Calculated properties

Crystal  Case  Functional  Remark  Incorporation energy (negative if favourable) [eV]
unpassivated clean InN(11-20) surface  reaction Zn (adatom) + In (top layer) → Zn (top layer) + In (adatom) (incorporation of an adatom), 1.40 nm² slab cell  rev-vdW-DF2//r2SCAN+rVV10  not checked against measurements  -0.46
bare Si(001)-2×1 surface  reaction Pb (adatom) + Si (top layer) → Pb (top layer) + Si (adatom) (incorporation of an adatom), 2.36 nm² slab cell  rev-vdW-DF2//r2SCAN+rVV10  not checked against measurements  0.31
bare Ge(001)-2×1 surface  reaction Si (adatom) + Ge (top layer) → Si (top layer) + Ge (adatom) (incorporation of an adatom), 2.56 nm² slab cell  HSE06-D3(BJ)//r2SCAN+rVV10  not checked against measurements  -0.27
bare Si(001)-2×1 surface  reaction As (adatom) + Si (top layer) → As (top layer) + Si (adatom) (incorporation of an adatom), 2.36 nm² slab cell  RPBE//r2SCAN+rVV10  not checked against measurements  -0.32
clean AlN(10-10)  reaction In (adatom) + Al (top layer) → In (top layer) + Al (adatom) (incorporation of an adatom), 1.23 nm² cell  r2SCAN+rVV10  not checked against measurements; includes a rearrangement of the surface  2.16
clean 2×1 Si(001) with all top-layer sites occupied by antimony  reaction Te (adatom) + Sb (top layer) → Te (top layer) + Sb (adatom) (incorporation of an adatom), 2.36 nm² slab cell  RPBE//r2SCAN+rVV10  not checked against measurements  0.64
clean Si(001)-(2×1) under −1.5% biaxial strain  reaction Te (adatom) + Si (top layer) → Te (top layer) + Si (adatom) (incorporation of an adatom), 2.29 nm² slab cell  r2SCAN+rVV10  not checked against measurements  0.34
clean Si(001)-2×1  reaction Bi (adatom) + Si (top layer) → Bi (top layer) + Si (adatom) (incorporation of an adatom), 2.36 nm² cell  rev-vdW-DF2//r2SCAN+rVV10  not checked against measurements  -0.17